DFT results

Compound  Symmetry  Case  lab value  Method  Remark  Static dielectric constant
tetragonal lithium zinc thiophosphate  I-4  -3% biaxial strain in the (001) plane  -  PBEsol  -  7.6
TlSbO2  P4mm  -  -  PBE+D3(BJ)  -  19.0
3R-molybdenum(IV) selenide  R3m  +2% biaxial strain in the (0001) plane  unstrained MoSe2 (2H, P63/mmc): static permittivity = 17.8 (in the basal plane, infrared reflectivity)  PBE+D3(BJ)  -  15.6
tetragonal ordered Ba<sub>0.5</sub>Sr<sub>0.5</sub>F<sub>2</sub>  P4/mmm  -  -  PBE  -  8.5
CuAu-ordered GaP<sub>0.5</sub>As<sub>0.5</sub>  P-4m2  -  -  PBEsol  doubtful  14.3
GeSiC2  P-4m2  -1.5% biaxial strain in the (001) plane  -  PBE  -  10.7
tetragonal lithium indate  P4/nmm  +0.75% biaxial strain in the (001) plane  -  PBE+D3(BJ)  doubtful  71.8
rutile hafnium(IV) oxide  P4<sub>2</sub>/mnm  +3.6% uniaxial strain along [100], other dimensions held  unstrained HfO2 (phase not stated): static permittivity = 25 (bulk value)  PBEsol  doubtful  30.6
cubic aluminium arsenide  -  at 2 GPa  AlAs (zincblende, F-43m) at ambient pressure: static permittivity = 10.06  LDA  -  11.3
orthorhombic Al<sub>3</sub>AsP<sub>2</sub>  Imm2  -2.25% uniaxial strain along [001]  -  PBEsol  -  10.8
monoclinic CaCdO<sub>6</sub>Si<sub>2</sub>  C2/c  on the lattice of CaZnSi2O6  -  r2SCAN  -  7.9
CsCl-type potassium iodide  -  +1.6% biaxial strain in the (110) plane  unstrained KI (Fm-3m): static permittivity = 4.94 (at 1 MHz)  PBEsol  -  10.1